Calculated properties

DFT-r2SCAN predicts that LaY3Pd4O10 in Pm (+2.4% biaxial strain in the (001) plane, other dimensions held) has a static dielectric constant of 20.6.